Calculated properties

surface reaction N2H4(ads) → 2 NH2(ads) on Rh(111) with 1.9 preadsorbed Cp ligands per nm², cell cross-section 1.57 nm^2
functional: harmonic transition-state theory on r2SCAN+rVV10//rev-vdW-DF2
remark: the same calculation in rev-vdW-DF2 missed its lab check on clean surfaces' barriers; any barrier to entering the layer is left out; the slab's lower magnetic state isn't used
log10 of the reactive sticking probability at 300 °C, assuming no blocking by the layer: 0.0

monoclinic ZrO2 [P21/c], Ru on Zr's site, charge +1, spin 3/2, about C1 symmetry, nucleus: Ru with 6 O at 1.87 to 2.06 Å, part of the defect and with the most spin
functional: HSE
remark: transition-metal guests' couplings missed their lab check; the orbital term is left out, and may be large
principal value of A(¹⁰¹Ru) closest to zero: 64.5 MHz
intermediate-magnitude principal value of the ¹⁰¹Ru hyperfine tensor: 69.6 MHz
¹⁰¹Ru HFC principal value A_i (largest in magnitude): 71.9 MHz
core-polarisation contribution to the isotropic ¹⁰¹Ru hyperfine constant: 21.0 MHz

the aqueous cleavage of the Si-Ge bond of SiH2(OH)-GeH3 (a cluster model of SiGe) by NH2O⁻, 3 further explicit waters, etchant at 1 mol/L, associative path
functional: ωB97M-V/C-PCM//B3LYP-D4
remark: this method missed its lab check
Gibbs energy ΔG of the post-reactive complex relative to the reactants at infinite separation (25 °C): -97.8 kJ mol⁻¹

reactant complex of the gas-phase abstraction Ru(PhEt)(chd) + F → Ru(cyclo[C(CH2CH2)CHCHCHCHCH])(chd) + HF, doublet; PhEt: ethylbenzene, chd: 1,3-cyclohexadiene
functional: PW6B95-D3(BJ)//ωB97X-D3(BJ)
remark: not checked against measurements
ΔH_298 with respect to the isolated reactants: -241.0 kJ mol⁻¹

monoclinic hafnium dioxide, Li interstitial defect complexed with Hf-site La, charge +2, spin 1, about C1 symmetry, nucleus: Hf with 7 O at 2.01 to 2.38 Å and 1 Li at 2.78 Å, 3.96 Å from the atom with the most spin
functional: PBEsol on HSE06 geometries
Voronoi atomic spin population ρ: -0.009 electrons

rock-salt magnesia, Mg-site Ti, charge 0, spin 1, about C2h symmetry, nucleus: O with 5 Mg at 2.03 to 2.10 Å and 1 Ti at 2.19 Å, 2.19 Å from the atom with the most spin, mean of 2 alike
functional: r2SCAN on HSE06 geometries
remark: in a test radical the isotropic part was over 25% off the all-electron value
isotropic ¹⁷O HFCC: -2.31 MHz
¹⁷O anisotropic hfi parameter (A∥ − a)/2: 1.54 MHz

m-phase ZrO2 (P21/c) containing germanium at 3.12% and cerium at 3.12% of all cations, zero external stress, random alloy modelled by one Zr30GeCeO64 SQS
functional: HSE06 on r2SCAN+rVV10 geometries
remark: not checked against measurements
calculated band gap E_g (counting any defect levels): 4.12 eV

hydroxylated α-Al2O3(0001) with a bridging OH density of 15.3 nm⁻², band of the symmetric Si-C stretch of CH3 bonded to Si (one mode per cell) at the reacting site before the step O-SiMe3* + TiCl4 → O-TiCl3* + SiMe3Cl (earlier: SiMe3(NMe2) binds at O-H and loses NMe2 as HNMe2), supercell cross-section 1.4 nm²
functional: GGA-PBEsol
remark: such values missed their lab check in r2SCAN+rVV10
wave number (harmonic): 622 1/cm

reaction Si2H6* → 2 SiH3* on Si-terminated tetragonal MoSi2(112) precovered with 3.6 (Cp) per nm², cell cross-section 1.65 nm^2
functional: r2SCAN+rVV10//rev-vdW-DF2
remark: the same calculation in rev-vdW-DF2 missed its lab check on clean surfaces' barriers; the layer rearranges into a higher form than its reference, and a lower one may exist; the barrier may be too high, as the path starts above the reactants' lowest state; the search may have missed a lower arrangement of the layer
activation energy of the reverse reaction from the separately adsorbed products: 2.17 eV

clean NiAl(110), ordered monolayer of the phosphonic acid C6H2F5O3P (R-PO(OH)2 → RPO3H* + ½ H2, R = pentafluorophenyl), coverage 2.89 molecules nm⁻², 1 per surface cell
functional: BEEF-vdW on rev-vdW-DF2 geometries
remark: this kind of calculation missed its lab check; such changes were mostly too negative
change in work function after coating (Δφ): -0.33 eV

a-InZnO (In:Zn = 1:2), O atom (bonded to 1 In and 3 Zn; 3.29 Å from the defect) at an O vacancy (charge 0; the missing O was bonded to 1 In and 3 Zn; nearest metals Zn at 1.5 Å, Zn at 1.7 Å, Zn at 1.8 Å, In at 2.8 Å and In at 2.9 Å)
functional: LAK on r2SCAN geometries
remark: such values missed their lab check; a learned potential made the glass
C_Q (e²qQ/h) of ¹⁷O: -3.17 MHz

hexagonal Pd2Si (palladium silicide) [P-62m], Pd-site Mg, energetically preferred site among the inequivalent ones
functional: r²SCAN
Bader charge on Mg: 1.64 e
local magnetic moment on Mg: 0 μB
V_rel: 3.6 Å3
minimum Mg-Pd distance: 2.74 Å
minimum Mg-Si distance: 2.77 Å